SevenNet-l3i5 (machine-learned potential) run on KCu2TaSe4 (space group Pm), neutral O interstitial, 32-atom supercell, referenced to the pure elements finished: formation energy = -1.42 eV
PET-OMat-S (machine-learned potential) run on Au6In3Sb2 (space group P21/c) finished: volume = 22.7 Å³ per atom
HSE06 hybrid DFT run on Cs2CaCdI6, (10-10) thin film, about 7 Å thick, with bromine in place of the outermost iodine finished: ionization potential = 6.06 eV
SevenNet-0 (machine-learned potential) run on LaRh2CoGa4 (space group R-3m) (remark: without LO-TO splitting) finished: highest zone-center phonon frequency = 209 cm⁻¹